DFT results

Compound  System  Theory  Remark  Result
amorphous oxide of In and Ga in the atomic ratio 1:1  O atom (bonded to 1 In and 2 Ga at 1.83 to 2.11 Å), defect-free, quenched sample 1  r2SCAN with semicore states  such values missed their lab check; a learned potential made the glass  nuclear quadrupole coupling constant C_Q of ¹⁷O 5.83 MHz
a-InGaZnO<sub>4</sub> at a low density of 5.24 g/cm³  O atom (bonded to 3 In and 1 Zn; 3.74 Å from the defect) at interstitial H (charge -1; as a hydroxyl; nearest metals Zn at 2.7 Å, In at 2.8 Å, Ga at 2.8 Å, In at 3.0 Å and Zn at 3.1 Å)  LAK on r2SCAN geometries  such values missed their lab check; a learned potential made the glass; metals trap two of the electrons, and in HSE06 such forms are almost never as stable as charge +1; includes a lasting rearrangement of the glass  nuclear quadrupole coupling constant C_Q of ¹⁷O 2.63 MHz
amorphous oxide with a metal composition of In:Ga:Zn = 1:1:2  O atom (bonded to 1 In, 1 Ga and 1 Zn; 3.89 Å from the defect) at an O vacancy (charge +2; the missing O was bonded to 2 Ga and 1 Zn; nearest metals Ga at 2.1 Å, Zn at 2.4 Å, Zn at 3.1 Å, Ga at 3.2 Å and Zn at 3.5 Å)  HSE06 on r2SCAN geometries  such values missed their lab check; a learned potential made the glass  nuclear quadrupole coupling constant C_Q of ¹⁷O 4.03 MHz
amorphous oxide with a metal composition of In:Ga:Zn = 2:1:2  O atom (bonded to 1 In, 1 Ga and 3 Zn; 3.37 Å from the defect) at an O vacancy (charge 0; the missing O was bonded to 1 In and 2 Ga; nearest metals Ga at 1.2 Å, In at 1.9 Å, Ga at 2.1 Å, Ga at 3.3 Å and Zn at 3.4 Å)  LAK on r2SCAN geometries  such values missed their lab check; a learned potential made the glass; it may ionize in a larger cell  nuclear quadrupole coupling constant C_Q of ¹⁷O -1.06 MHz
amorphous In-Ga oxide (In:Ga = 1:5)  O atom (bonded to 1 In and 2 Ga; 3.33 Å from the defect) at an O vacancy (charge 0; the missing O was bonded to 1 In and 2 Ga; nearest metals In at 1.5 Å, Ga at 1.8 Å, Ga at 2.5 Å, Ga at 3.4 Å and Ga at 3.7 Å)  HSE06 on r2SCAN geometries  such values missed their lab check; a learned potential made the glass  nuclear quadrupole coupling constant C_Q of ¹⁷O 5.51 MHz
amorphous oxide with a metal composition of In:Ga:Zn = 1:3:2  O atom (bonded to 1 Ga and 2 Zn at 1.81 to 1.96 Å), defect-free, quenched sample 3  r2SCAN  such values missed their lab check; a learned potential made the glass; the sign means little, as η is near 1  nuclear quadrupole coupling constant C_Q of ¹⁷O -3.58 MHz; asymmetry parameter η of the electric field gradient tensor 0.94
amorphous oxide of In and Zn in the atomic ratio 5:1  O atom (neighbours In at 2.09 Å (which has 6 O), In at 2.11 Å (6 O), In at 2.19 Å (5 O); 3.45 Å from the defect) at an O vacancy (charge 0; the missing O was bonded to 4 In; nearest metals In at 2.1 Å, In at 2.2 Å, In at 2.6 Å, In at 2.7 Å and Zn at 3.3 Å)  HSE06 on r2SCAN geometries  such values missed their lab check; a learned potential made the glass; the structure isn't a minimum in HSE06  nuclear quadrupole coupling constant C_Q of ¹⁷O 5.46 MHz; asymmetry parameter η of the electric field gradient tensor 0.69
amorphous oxide with a metal composition of In:Ga:Zn = 2:2:1  O atom (bonded to 1 In, 2 Ga and 1 Zn; 3.13 Å from the defect) at interstitial H (charge -1; as H on metal; nearest metals In at 1.9 Å, In at 2.0 Å, Zn at 2.5 Å, Ga at 2.7 Å and Zn at 3.1 Å)  LAK on r2SCAN geometries  such values missed their lab check; a learned potential made the glass; usually not the lowest form at this charge; includes a lasting rearrangement of the glass  nuclear quadrupole coupling constant C_Q of ¹⁷O -2.31 MHz
amorphous oxide with a metal composition of In:Ga:Zn = 2:3:1  O atom (bonded to 1 In and 2 Ga; 2.83 Å from the defect) at an O vacancy holding one H (charge -1; as H on metal; the missing O was bonded to 1 In and 2 Ga; nearest metals Ga at 1.8 Å, Ga at 1.8 Å, In at 2.1 Å, Ga at 3.6 Å and Ga at 3.6 Å)  HSE06 on r2SCAN geometries  such values missed their lab check; a learned potential made the glass; it may ionize in a larger cell; metals trap two of the electrons, and in HSE06 such forms are almost never as stable as charge +1  nuclear quadrupole coupling constant C_Q of ¹⁷O 5.33 MHz
amorphous oxide with a metal composition of In:Ga:Zn = 4:2:3  O atom (bonded to 3 In and 1 Zn; 3.24 Å from the defect) at interstitial H (charge -1; as H on metal; nearest metals In at 1.9 Å, In at 1.9 Å, Ga at 2.8 Å, Ga at 2.9 Å and In at 3.2 Å)  LAK on r2SCAN geometries  such values missed their lab check; a learned potential made the glass; usually not the lowest form at this charge  nuclear quadrupole coupling constant C_Q of ¹⁷O 3.88 MHz
amorphous In2O3  O atom (bonded to 4 In at 2.19 to 2.40 Å), defect-free, quenched sample 2  LAK on r2SCAN geometries  such values missed their lab check; a learned potential made the glass  nuclear quadrupole coupling constant C_Q of ¹⁷O 2.28 MHz
amorphous oxide of Ga and Zn in the atomic ratio 5:1  O atom (bonded to 3 Ga; 2.93 Å from the defect) at an O vacancy (charge +2; the missing O was bonded to 3 Ga; nearest metals Ga at 2.3 Å, Ga at 2.3 Å, Ga at 2.6 Å, Ga at 2.8 Å and Ga at 3.5 Å)  LAK on r2SCAN geometries  such values missed their lab check; a learned potential made the glass  nuclear quadrupole coupling constant C_Q of ¹⁷O 5.94 MHz
amorphous oxide with a metal composition of In:Ga:Zn = 2:1:1  O atom (bonded to 2 In and 2 Zn; 2.95 Å from the defect) at interstitial H (charge -1; as a hydroxyl; nearest metals Ga at 2.3 Å, Ga at 2.4 Å, Zn at 2.6 Å, Zn at 2.6 Å and Zn at 2.6 Å)  r2SCAN  such values missed their lab check; a learned potential made the glass; it may ionize in a larger cell; metals trap two of the electrons, and in HSE06 such forms are almost never as stable as charge +1  nuclear quadrupole coupling constant C_Q of ¹⁷O -1.54 MHz; asymmetry parameter η of the electric field gradient tensor 0.89
amorphous Ga<sub>2</sub>O<sub>3</sub>  O atom (bonded to 3 Ga at 1.84 to 1.88 Å), defect-free, quenched sample 1  LAK on r2SCAN geometries  such values missed their lab check; a learned potential made the glass  nuclear quadrupole coupling constant C_Q of ¹⁷O 5.79 MHz
amorphous oxide with a metal composition of In:Ga:Zn = 5:1:3  O atom (bonded to 2 In and 2 Zn; 2.83 Å from the defect) at an O vacancy holding two H (charge +2; as one H on metal and a hydroxyl; the missing O was bonded to 3 In and 1 Zn; nearest metals In at 2.0 Å, In at 2.5 Å, In at 2.6 Å, Zn at 2.6 Å and In at 3.6 Å)  LAK on r2SCAN geometries  such values missed their lab check; a learned potential made the glass  nuclear quadrupole coupling constant C_Q of ¹⁷O 2.33 MHz
amorphous oxide with a metal composition of In:Ga:Zn = 4:1:1  O atom (bonded to 3 In; 2.76 Å from the defect) at an O vacancy holding two H (charge +2; as one H on metal and a hydroxyl; the missing O was bonded to 4 In; nearest metals In at 2.1 Å, In at 2.2 Å, In at 2.3 Å, In at 2.7 Å and In at 3.6 Å)  LAK on r2SCAN geometries  such values missed their lab check; a learned potential made the glass; includes a lasting rearrangement of the glass  nuclear quadrupole coupling constant C_Q of ¹⁷O 4.21 MHz